Simulation summary

Calculations on AlAgY in Imm2, No. 44 with N12 yield a cell volume per atom of 21 Å³ per atom.